cubic Cs3AlF6 [Fm-3m, No. 225], (110) slab, 9.8 Å thin film / SevenNet-l3i5 (machine-learned potential) / surface energy: 0.3 J/m²
α-quartz SiO2 [P3221], (0001) surface, 11.0 Å film / PET-OMat-S (machine-learned potential) / surface energy: 2.2 J/m² [measured: SiO2 (quartz, P3121): mean surface energy 0.78 J/m² (powder)]
B20 CoGe, (001) slab, 4.6 Å thin film / r²SCAN (remark: doubtful: a missing or small moment may come from starting with too little spin, or none) / surface energy: 1.4 J/m²
Sc3Ga2N5 [C2/m], (001) surface, 19.7 Å film / PET-OMat-S (machine-learned potential) / surface energy: 1.7 J/m²
HfWN2O2 [Pc, No. 7], (010) slab, 5.0 Å thin film / GGA-PBEsol / surface energy: 0.5 J/m²
ZrRuP [Pnma], (010) surface, 7.7 Å film / r²SCAN (remark: doubtful: it includes the strain energy of another functional's geometry) / surface energy: 2.4 J/m²
IrCu2Al3 [Cmmm, No. 65], (100) slab, 6.3 Å thin film / PET-MAD-S 1.6 (machine-learned potential) / surface energy: 1.4 J/m²
CaPd2As2 [I4/mmm], (100) surface, 4.3 Å film / r²SCAN (remark: doubtful: it includes the strain energy of another functional's geometry) / surface energy: 0.8 J/m²
CsCl-type NiAl, (110) slab, 8.1 Å thin film / GGA-PBE (remark: doubtful: it includes the strain energy of another functional's geometry) / surface energy: 1.5 J/m²
ZrNbCN [R3m, No. 160], (11-20) slab, 9.6 Å thin film / r²SCAN (remark: doubtful: it includes the strain energy of another functional's geometry) / surface energy: 2.8 J/m²
Ni2GeSi [P21], (100) surface, 13.6 Å film / MACE-MPA-0 (machine-learned potential) / surface energy: 0.7 J/m²
IrCo [R-3m, No. 166], (11-20) slab, 6.7 Å thin film / SevenNet-l3i5 (machine-learned potential) (remark: not the ground state) / surface energy: 3.4 J/m²
GaPO4 [C222_1, No. 20], (110) slab, 5.0 Å thin film / PET-MAD-S 1.6 (machine-learned potential) / surface energy: 0.6 J/m²
Au4Al [R-3m, No. 166], (10-11) slab, 5.1 Å thin film / GGA-PBEsol / surface energy: 1.0 J/m²
HgMgSeTe [R3m, No. 160], (11-20) slab, 6.7 Å thin film / GGA-PBE / surface energy: 0.2 J/m²
rock-salt KI, (001) slab, 14.0 Å thin film / DFT-LDA (remark: doubtful: it includes the strain energy of another functional's geometry) / surface energy: 0.1 J/m² [measured: surface energy 0.139 J/m² ((001) face, extrapolated to 0 K, cleavage or contact angle)]